{"compound": "LiCuO2", "space_group": "C2/m", "method": "r2SCAN+D3(BJ)-ATM", "bulk modulus K [GPa]": 96}
{"compound": "Si4Ge3C", "space_group": "P-43m", "method": "PBE", "bulk modulus K [GPa]": 92}
{"compound": "TaVC2", "space_group": "P-6, No. 174", "method": "PET-OMAD-S (machine-learned potential)", "bulk modulus K [GPa]": 261}
{"compound": "Ge3Si7", "space_group": "Imm2", "method": "PBEsol", "bulk modulus K [GPa]": 86}